* rhombohedral AlCu (R-3m, #166), (11-20) slab, 5.6 Å thick film: DFT (PBE) avg. NN distance rNN 2.503 Å, distance between the top and bottom atomic planes of the slab 4.014 Å, shortest interatomic distance 2.473 Å
* tetragonal MgO2Zn (P4/mmm, #123), (110) slab, 10.7 Å thick film: DFT (PBE) avg. NN distance rNN 2.136 Å, distance between the top and bottom atomic planes of the slab 8.727 Å, shortest interatomic distance 2.106 Å
* monoclinic Cr3Fe4 (C2/m, #12), (100) slab, 8.3 Å thick film: DFT (PBEsol) (remark: doubtful) avg. NN distance rNN 2.352 Å, distance between the top and bottom atomic planes of the slab 7.706 Å, shortest interatomic distance 2.313 Å
* monoclinic Au3CuSn4 (C2/m, #12), (100) slab, 5.4 Å thick film: DFT (PBEsol) avg. NN distance rNN 2.653 Å, distance between the top and bottom atomic planes of the slab 5.077 Å, shortest interatomic distance 2.540 Å
* tetragonal GeMoSi (I4mm, #107), (110) slab, 6.9 Å thick film: DFT (PBEsol) avg. NN distance rNN 2.564 Å, distance between the top and bottom atomic planes of the slab 4.838 Å, shortest interatomic distance 2.510 Å
* monoclinic hafnium oxide, (001) slab, 5.2 Å thick film: r2SCAN meta-GGA avg. NN distance rNN 1.977 Å, distance between the top and bottom atomic planes of the slab 4.453 Å, shortest interatomic distance 1.964 Å
* orthorhombic titanium monosilicide (TiSi) (Cmmm, #65), (010) slab, 4.1 Å thick film: r2SCAN meta-GGA avg. NN distance rNN 2.610 Å, distance between the top and bottom atomic planes of the slab 2.093 Å, shortest interatomic distance 2.588 Å
* monoclinic NiPdSi2 (P21/m, #11), (010) slab, 6.8 Å thick film: DFT (PBE) avg. NN distance rNN 2.291 Å, distance between the top and bottom atomic planes of the slab 4.971 Å, shortest interatomic distance 2.215 Å
* monoclinic NbS2Se2W (Cm, #8), 2D form, layer number N = 1: PBE+D3(BJ) avg. NN distance rNN 2.474 Å, thickness between the outermost atoms 3.411 Å, a 3.298 Å, unit-cell edge length b 5.721 Å
* CrB-type SrSi (Cmcm), (100) surface, 7.2 Å film: DFT (PBE) avg. NN distance rNN 2.858 Å, distance between the top and bottom atomic planes of the slab 4.818 Å, shortest interatomic distance 2.416 Å
* orthorhombic Al2Ca3GaSb (Imm2, #44), (100) slab, 10.8 Å thick film: DFT (PBE) avg. NN distance rNN 2.854 Å, distance between the top and bottom atomic planes of the slab 9.365 Å, shortest interatomic distance 2.518 Å
* B2 CoFe, (110) slab, 4.0 Å thick film: DFT (PBEsol) avg. NN distance rNN 2.348 Å, distance between the top and bottom atomic planes of the slab 2.000 Å, shortest interatomic distance 2.348 Å